compound; symmetry; theory; hole effective mass (harmonic mean over directions) [mₑ]
Pb₃CdSe₄; C2/m; rSCAN; 0.252
PbBr₂; P4₂/mnm; PBE; 0.998